RPBE run on Σ3 (111)[1-10] symmetric tilt CSL boundary in CsCl-type IrAl with Al substituted by Mo, 1 solute atom per 0.62 nm² (remark: not checked against measurements) finished: segregation energy at the most stable site, relative to a substitutional site in bulk IrAl (negative = favorable segregation) = -2.19 eV
DFT (r2SCAN) run on S substituting for Al at the coincidence interface of IrAl(110) with Ta-terminated WC-type TaN(0001), substitutional solute on the Al sublattice at 1.2 Å from the interfacial plane, 1.14 nm² per solute, 9:16 supercell matching, rotation 5.9°, in-plane strain in TaN of -0.4% and -4.2% (remark: not checked against measurements; an idealized interface, with no sites tried inside the TaN) finished: solute binding energy relative to a substitutional site in bulk IrAl, negative if bound = -2.00 eV
DFT (r2SCAN) run on Cu substituting for Ir at the metastable form of the coincidence interface of IrAl(110) with O-terminated α-quartz SiO2(0001), solute occupying the most compressed Ir site, one per 1.27 nm², surface cells matched 10:6, rotated by 0°, SiO2 strained 1.4% and -0.6% (remark: not checked against measurements; an idealized interface, with no sites tried inside the SiO2; the partner has distorted; the clean interface may be only metastable; the host has moments that may be an artifact) finished: solute binding energy relative to a substitutional site in bulk IrAl, negative if bound = -0.63 eV